## Mg3GeSi4N8 [No. 5], neutral V_N (site 3 of 4), 32-atom supercell, elemental reference states
HSE06 results
remark: doubtful: it includes the strain energy of another functional's geometry
E_f: 4.11 eV

## HfZrCr4 [No. 216], neutral Zr_Hf, 24-atom supercell, elemental reference states
r2SCAN results
E_f: 0.23 eV

## Ti4CuGaN2 [P-6m2], neutral Ti vacancy (site 1 of 2), 32-atom cell, from the pure elements
PBEsol results
E_f: 3.82 eV

## ZrFe6P4 [No. 187], neutral V_Fe (4-fold site), 33-atom supercell, elemental reference states
HSE06 results
remark: doubtful: it includes the strain energy of another functional's geometry
E_f: 0.34 eV

## InGa2AlS6 [C2/c], neutral In-on-Al antisite, 40-atom cell, from the pure elements
r2SCAN+D3(BJ)-ATM results
E_f: 1.15 eV

## SrCaAgBi [No. 216], neutral Ag_Ca, 32-atom supercell, elemental reference states
PET-OMat-S (machine-learned potential) results
E_f: 1.56 eV

## Ti5Co6Ni [No. 12], neutral Co_Ti (site 1 of 3), 24-atom supercell, elemental reference states
r2SCAN results
E_f: -0.25 eV

## ScSi2TaO8 [No. 82], neutral Ta_Si (site 1 of 2), 24-atom supercell, elemental reference states
SCAN+rVV10 results
remark: doubtful: it includes the strain energy of another functional's geometry
E_f: 1.85 eV

## V2Mo7 [No. 164], neutral Mo_V, Mo-rich limit, 36-atom supercell
r2SCAN results
E_f: -0.09 eV

## Y2Pt3CuGe4 [No. 115], neutral V_Pt (4-fold site), 30-atom supercell, elemental reference states
r2SCAN+SOC results
remark: doubtful: it includes the strain energy of another functional's geometry
E_f: 1.96 eV

## Ge4SeTe3 [No. 8], neutral V_Se, 32-atom supercell, elemental reference states
PET-MAD-S 1.6 (machine-learned potential) results
E_f: 2.18 eV

## YbNiC2 [No. 38], neutral V_C, 32-atom supercell, elemental reference states
PBEsol results
E_f: 2.18 eV

## K2AuSb [Cmcm], neutral K interstitial, 32-atom cell, from the pure elements
r2SCAN results
remark: doubtful
E_f: 1.30 eV

## Lu2O2S [No. 164], neutral V_S, 30-atom supercell, elemental reference states
HSE06 results
E_f: 4.81 eV

## LaPd2Al4Si [No. 129], neutral V_Pd (8-fold site), 32-atom supercell, elemental reference states
HSE06 results
remark: doubtful: it includes the strain energy of another functional's geometry
E_f: 3.44 eV

## CsKIn2I4 [No. 10], neutral K_In (site 2 of 2), 32-atom supercell, elemental reference states
PET-OMat-S (machine-learned potential) results
E_f: -2.06 eV

## TaNb7 [No. 139], neutral V_Nb (site 3 of 3), Ta-rich limit, 32-atom supercell
r2SCAN+SOC results
remark: doubtful: it includes the strain energy of another functional's geometry
E_f: 3.04 eV

## Ti3VGeSi7 [No. 3], neutral v_Si (site 6 of 7), 36-atom supercell, elemental reference states
MACE-MPA-0 (machine-learned potential) results
E_f: 1.85 eV

## SrCaIr2Si2 [No. 99], neutral V_Ca, 24-atom supercell, elemental reference states
PBEsol results
E_f: 2.25 eV

## Ca3Ag2Al7 [R-3m], neutral Ca vacancy (16-fold site), 48-atom cell, from the pure elements
HSE06 results
remark: doubtful: it includes the strain energy of another functional's geometry
E_f: 2.41 eV

## Ti2Ir2CoCuAl2 [No. 115], neutral V_Co, 32-atom supercell, elemental reference states
PBEsol results
E_f: 0.62 eV

## W2CrSe4Te2 [No. 156], neutral V_Se (site 3 of 4), 36-atom supercell, elemental reference states
PET-OMat-S (machine-learned potential) results
remark: doubtful: it includes the strain energy of another functional's geometry
E_f: 3.64 eV

## SrCrF4 [No. 140], neutral V_F, 24-atom supercell, elemental reference states
r2SCAN results
E_f: 6.07 eV

## Sr2H3B5O11 [C2], neutral H vacancy (1-fold site), 42-atom cell, from the pure elements
HSE06 results
E_f: 2.89 eV

## Ca2Ag5Zn5 [Pmmm], neutral Ca vacancy (next to 10 Ag and 8 Zn), 24-atom cell, from the pure elements
r2SCAN results
E_f: 2.59 eV

## Ta6NbMo [No. 65], neutral Nb_Mo, 32-atom supercell, elemental reference states
PBEsol results
E_f: 0.26 eV

## Sn3Ge7Si2 [No. 8], neutral V_Ge (site 5 of 7), 36-atom supercell, elemental reference states
SevenNet-0 (machine-learned potential) results
E_f: 0.91 eV

## CsClF2 [No. 166], neutral V_F, 32-atom supercell, elemental reference states
PBEsol results
E_f: 2.39 eV

## CaSn2S5 [Pmmn], neutral Sn interstitial, 32-atom cell, from the pure elements
optB86b-vdW results
remark: doubtful: it includes the strain energy of another functional's geometry
E_f: -0.47 eV

## Ga2PBi [No. 122], neutral P_Bi, 32-atom supercell, elemental reference states
LDA results
remark: doubtful: it includes the strain energy of another functional's geometry
E_f: -0.19 eV

## Sn2Ge3SeTe4 [No. 8], neutral V_Ge (site 3 of 3), 30-atom supercell, elemental reference states
PET-OMAD-S (machine-learned potential) results
remark: doubtful: it includes the strain energy of another functional's geometry
E_f: 0.36 eV

## Ga7P2As4Sb [No. 8], neutral Ga_As (site 4 of 4), 42-atom supercell, elemental reference states
PBEsol results
E_f: 1.86 eV